{"compound": "Al(CH₃)₃ adsorbed at Ru(10-15) with 2.4 nm⁻² of pre-adsorbed Me-amd", "system": "1.69 nm² cell, Me-amd: N,N'-dimethylacetamidinate", "method": "rev-vdW-DF2", "remark": "an adsorbed state may be short-lived; it may split as it lands", "nearest-neighbour Al_ads–Ru_surf distance [Å]": 2.50, "nearest-neighbour C_ads–Ru_surf distance [Å]": 2.22, "longest Al–C bond in the adsorbed species [Å]": 2.28}
{"compound": "AlH2Cp adsorbed on Al/Ru-terminated RuAl(110)", "method": "rev-vdW-DF2", "remark": "an adsorbate's ring lies on the surface, and has nearly left its metal", "nearest-neighbour Al_ads–Ru_surf distance [Å]": 2.45, "minimum Al-Al bond length between adsorbate and surface [Å]": 2.57, "nearest-neighbour C_ads–Ru_surf distance [Å]": 2.23, "nearest-neighbour H_ads–Ru_surf distance [Å]": 1.70, "maximum C-C bond length within the adsorbate [Å]": 1.53, "length of the Al–C bond in the adsorbed state [Å]": 2.03}